* reaction Ru(acac)2(CO)2* → Ru(acac)(CO)2* + acac* on Al/Ru-terminated RuAl(110), acac: acetylacetonate: rev-vdW-DF2 (remark: DFT didn't follow the whole path) Ru-O distance in the transition state (breaking bond) 2.59 Å, magnitude of the transition state's imaginary frequency (rigid slab) 76 cm-1, net Bader charge on the adsorbate in the transition state -2.75 e, zero-point correction to the forward barrier -0.02 eV
* N-adsorbed Rh(100) (θ = 13.9 N/nm², initially adsorbate-free surface), reaction N(g) → N(surface), 1.15 nm² supercell: RPBE//r2SCAN+rVV10 (remark: r2SCAN+rVV10 missed its lab check; a rebuilt layer, which a real surface needn't reach; r2SCAN+rVV10's magnetism here may be an artefact) mean reaction energy (from zero up to this coverage) -4.46 eV
* amorphous Al2O3 with 7.2 OH per nm², C atom (bonded to 3 H and O; C-O 1.47 Å; one of 2 alike) of intact adsorbed SiPh(OMe)3, coverage 0.45 per nm²: HSE06 ΔSCF on r2SCAN+rVV10 geometries (remark: its lab check passed, but had no case like this; one small patch, and a learned potential made the glass; the surface is metastable, as it has a lower form) core-level C 1s binding energy (from the vacuum level of the adsorbate-free surface, calibrated to one measured line) 292.14 eV
* Pd2Si (space group P-62m), Ge migration by the vacancy mechanism, on Pd's site, paired with a vacancy of Pd: optB86b-vdW on r2SCAN geometries (remark: not checked against measurements; activation energies built on it missed their lab check) migration barrier (within the (001) plane) 1.17 eV, upper bound on the migration barrier (in all three dimensions) 1.78 eV, top of the highest hop in which the guest moves (above the lowest guest-vacancy pair) 0.98 eV
* otherwise clean AlN(10-10), reaction C2H5* + H* → C2H6(g) (recombinative desorption) at two top atoms that face each other across a trough (Al-C2H5 and N-H), 1.23 nm² cell: rev-vdW-DF2//r2SCAN+rVV10 (remark: not checked against measurements; the initial surface has a lower form) reaction energy (to the separated products) 1.01 eV
* adsorbed O3 on Ru(0001) with preadsorbed CH2CHCH2 at 2.9 per nm², supercell area of 1.02 nm²: r2SCAN+rVV10//rev-vdW-DF2 (remark: the same calculation in rev-vdW-DF2 missed its lab check on clean surfaces; a stray imaginary mode, so a lower structure may lie near; an adsorbed state may be short-lived; it may split as it lands) adsorption energy (negative if bound) -4.07 eV
* gaseous Mo(C2H4)(CO)4, name: tetracarbonyl(ethylene)molybdenum: binary-encounter-Bethe (BEB) theory on G0W0 levels//ωB97X-D3(BJ) (remark: not checked against measurements) total electron-impact ionization cross section at 50 eV 22.1 Å², total electron-impact ionization cross section at 70 eV 23.9 Å², total electron-impact ionization cross section at 100 eV 23.7 Å², total electron-impact ionization cross section at 200 eV 19.5 Å², total electron-impact ionization cross section at 500 eV 11.8 Å², total electron-impact ionization cross section at 1000 eV 7.25 Å²
* gaseous GeH2(CH2CH3)2: ωB97X-D3(BJ) dipole moment 0.77 D